tetragonal ordered Si₀.₅Sn₀.₂₅Ge₀.₂₅ in P4/mmm was studied in DFT-PBE (remark: doubtful), where its mixing energy relative to SiSn and SiGe in the Fm3̄m structure equals 48.76 meV/atom.